DFT results

Crystal	Space group	Theory	Mixing energy relative to InAl₄As₂Sb₃ and InAl₄P₂Sb₃ in the Cm structure [meV per atom]
InAl4AsPSb3	Cm	r2SCAN-L	0.621